{"formula": "(0001)-oriented α-quartz (SiO2) with 9.7 × 10¹⁴ geminal surface hydroxyls per cm²", "case": "etch step (*O)Si(OH)3 + H2O(g) → *OH + Si(OH)4(g) (H2O breaking the last Si-O back bond, with a neighbouring group of the surface as the proton's relay; once the site has reacted with 1 H2O), 1.44 nm² cell", "xc": "HSE06-D3(BJ)//r2SCAN+rVV10 with a CCSD(T) cluster correction", "remark": "r2SCAN+rVV10 missed its lab check on barriers; a higher saddle may lie on the way", "activation energy from the adsorbed state [eV]": 1.93, "ETS (relative to separated reactants) [eV]": 1.35, "ΔE‡_rev (adsorbed products → TS) [eV]": 1.50}